We ran DD-PBE0 on HSE06 geometries on Cl_C–As_Si in 4H-SiC (space group P6₃mc) (4H polytype, charge -1, spin 1/2, on the hexagonal site of C and the hexagonal site of Si, about C1 symmetry, nucleus: C with 4 Si at 1.84 to 1.89 Å, 1.84 Å from the atom with the most spin) and found that its carbon-13 contact hyperfine coupling is 27.1 MHz, its ¹³C anisotropic hyperfine parameter b (A∥ = a + 2b) is 2.33 MHz and its N↑ − N↓ in the atom's Voronoi cell is 0.032 electrons.
We ran r²SCAN on HSE06 geometries on O_C–Mg_C in diamond (C) (charge -1, spin 1/2, about Cs symmetry, nucleus: C with 4 C at 1.53 to 1.55 Å, 2.34 Å from the atom with the most spin) (remark: in a test radical the isotropic part was over 25% off the all-electron value) and found that its carbon-13 contact hyperfine coupling is 28.9 MHz and its ¹³C anisotropic hyperfine parameter b (A∥ = a + 2b) is 3.13 MHz.